Computed values

crystal; space group; functional; remark; result
AgAl₂OCl₅; Pbca, no. 61; DFT (r2SCAN); -; "Al–O nearest-neighbor distance 1.77 Å; Al–Cl nearest-neighbor distance 2.12 Å; Ag–Cl nearest-neighbor distance 2.63 Å"
TlMgVBr₆; C2, no. 5; r²SCAN+U+rVV10; -; "mean Bader effective charge QB of Tl 0.73 e; mean Bader effective charge QB of Mg 1.71 e; mean Bader effective charge QB of V 1.64 e; mean Bader effective charge QB of Br -0.68 e"
Ba₂AuZn₄Ge₃; P4̄m2, no. 115; DFT (r2SCAN); -; "Fermi-level DOS projected onto Ba 5d orbitals (per eV per Ba atom) 0.51; Fermi-level DOS projected onto Au 5d orbitals (per eV per Au atom) 0.060; Fermi-level DOS projected onto Zn 3d orbitals (per eV per Zn atom) 0.010; Fermi-level DOS projected onto Ge 4s orbitals (per eV per Ge atom) 0.017; Fermi-level DOS projected onto Ge 4p orbitals (per eV per Ge atom) 0.38"
Pd9Cu2Zn; P4/mmm; DFT (r2SCAN); -; "interband part of Im ε(ω) at a photon energy of 3 eV 9.2; interband part of Im ε(ω) at a photon energy of 5 eV 5.8"
Mn₂FeCo; F4̄3m, no. 216; DFT (r2SCAN); -; volume 13 Å³/atom
SnV₂WO₈; Cmmm, no. 65; r²SCAN+U; -; spacing between the uppermost valence band and the next one of like spin 0.13 eV
Mg₄AgZn₃; R3̄m, no. 166; DFT (r2SCAN); -; "plasma frequency 7.95 eV; rms electron group velocity at EF 12.3 ×10⁵ m/s; ρ·λ 9.87 ×10⁻¹⁶ Ω m²; minimum plasma energy ħω_p 7.75 eV; plasma frequency along the direction where it is highest 8.05 eV; figure of merit ρλ along the optimal transport axis 9.52 ×10⁻¹⁶ Ω m²"
Eu2Mo3O12; C2/c; DFT (r2SCAN); -; me* 38.00 m_0
SrAuSn₂; Cmcm, no. 63; DFT (r2SCAN); -; "wavelength of the reflectance dip 560 nm; R at the reflectance dip 44 %"
Ca₂Co; I4/mmm, no. 139; DFT (r2SCAN); With all its spins parallel, the crystal lies 106 meV per spin above this order in r2SCAN, which is far more than in the model. So its spins don't follow the model, and none of these values can be relied on; ⟨μ_spin(Co)⟩ including induced moments 0.99 μ_B
LaAg₅; P6/mmm, no. 191; DFT (r2SCAN); -; "shear elastic modulus 26.9 GPa; modulus of elasticity 73.0 GPa; lateral contraction ratio ν 0.36; D_calc 8.84 g cm⁻³; hydrostatic bulk modulus 83.9 GPa; Ranganathan–Ostoja-Starzewski anisotropy index 0.09"
La₆As₃P₂S; C2/m, no. 12; r²SCAN+rVV10; -; computed VBM–CBM gap 0.0 eV
MgScGaS₄; Imma, no. 74; DFT (r2SCAN); -; "mean Bader effective charge QB of Mg 1.70 e; mean Bader effective charge QB of Sc 1.89 e; mean Bader effective charge QB of Ga 1.38 e; mean Bader effective charge QB of S -1.24 e"
Pu₄MoO₁₀; R3̄m, no. 166; DFT (r2SCAN); -; volume 12 Å³/atom
Zr₂Ni₂Bi; P4/mbm, no. 127; DFT (r2SCAN); -; "wavelength of the reflectance dip 510 nm; R at the reflectance dip 53 %"
SrLaCuSbO₆; Pc, no. 7; hybrid DFT (HSE06); -; maximum absolute site-projected moment within Cu spheres 0.76 μ_B
Ca2Pt4Ge3Bi; P-4m2; DFT (r2SCAN); -; "unscreened Drude plasma energy 4.95 eV; minimum unscreened plasma energy over polarizations 3.50 eV; ħω of the lowest plasmon 14.12 eV; quasi-static Q_LSPR (−ε1/ε2) at 633 nm 0.68; solar absorptance of an opaque sample 37 %; luminous transmittance of a 10 nm thick film 39 %"
BaIn(BF₄)F₂; P1, no. 1; DFT (r2SCAN); -; r²SCAN bandgap excluding SOC 3.95 eV
BaCoAm₂S₅; I4/mcm, no. 140; DFT (r2SCAN); -; formation enthalpy -1.8 eV atom⁻¹
Mg₅Au₄Ge; P4/mmm, no. 123; DFT (r2SCAN); -; "R(450 nm) 83 %; R(550 nm) 89 %; R(633 nm) 88 %; R(650 nm) 88 %"
AgZnF3; P4/mbm; DFT (r2SCAN); -; energy separation ΔE to the next valence band 0.00 eV
TmNi₁₀Si₂; P4/nmm, no. 129; DFT (r2SCAN); -; "real relative permittivity (n² − k²) at 633 nm -5.7; imaginary part of the relative permittivity at 633 nm 23"
EuGdH₄; P4/mmm, no. 123; DFT (r2SCAN); -; "CIE 1976 lightness 46; colour parameter a* 0.00; b* 2; CIELAB chroma 2"
EuGdAgTe₃; P2₁/m, no. 11; r²SCAN+rVV10; -; "Fermi-level DOS projected onto Ag 4d orbitals (per eV per Ag atom) 0.001; Fermi-level DOS projected onto Eu 5d orbitals (per eV per Eu atom) 0.005; Fermi-level DOS projected onto Eu 4f orbitals (per eV per Eu atom) 0.86; Fermi-level DOS projected onto Gd 5d orbitals (per eV per Gd atom) 0.006; Fermi-level DOS projected onto Gd 4f orbitals (per eV per Gd atom) 0.00; Fermi-level DOS projected onto Te 5s orbitals (per eV per Te atom) 0.00"
SrYCuSe3; Pnma; DFT (r2SCAN); -; volume 25 Å³/atom
SrZrSi₃O₉; P6̄c2, no. 188; DFT (r2SCAN); -; me* 0.97 m_0
Tl₂Mo₂O₇; P1̄, no. 2; DFT (r2SCAN); -; "Mo–O nearest-neighbor distance 1.73 Å; Tl–O nearest-neighbor distance 2.65 Å"
C16H11N2OP; P-1; r²SCAN+rVV10; -; "hull distance 241 meV/atom; cohesive energy 5.36 eV atom⁻¹; D_calc 1.50 g cm⁻³"
SrMgAlSn₂; I4̄m2, no. 119; DFT (r2SCAN); -; ρλ along the worst axis 36.6 ×10⁻¹⁶ Ω m²
KLiRuCl₆; P3̄1c, no. 163; hybrid DFT (HSE06); -; computed min. direct gap 1.79 eV
Pr₃RuCl₃; Pnma, no. 62; r²SCAN+rVV10; -; "Pr–Ru nearest-neighbor distance 2.75 Å; Pr–Cl nearest-neighbor distance 2.91 Å"
SrAg2Zn2; I4/mmm; DFT (r2SCAN); -; "shear elastic modulus 13.6 GPa; modulus of elasticity 37.8 GPa; lateral contraction ratio ν 0.39; D_calc 6.67 g cm⁻³; hydrostatic bulk modulus 57.9 GPa; Ranganathan–Ostoja-Starzewski anisotropy index 2.5"